Computed values

| formula | symmetry | system | experimental value | functional | remark | result |
|---|---|---|---|---|---|---|
| L12 Fe$_{3}$Pt | #221 | - | saturation moment per atom 2.24 μB (Cu3Au type, 0 K, ordered state) | vdW-DF-cx | - | net magnetization 2.11 μ_B/atom |
| MgZnO2 | Cm | Li substituting for Mg, under -2% of biaxial strain in the (10-10) plane, 25% Li | - | PBE | doubtful | total spin moment per cell 0.383 Bohr magnetons; largest local spin magnetic moment μ$_{spin}$ 0.079 Bohr magnetons |